Calculated properties

At the r²SCAN+D4 level, Si2Te (Cmcm) shows a bulk modulus of 35 GPa.
At the r²SCAN level, Cu3Ga3Al4 (Im-3m) shows a bulk modulus of 92 GPa.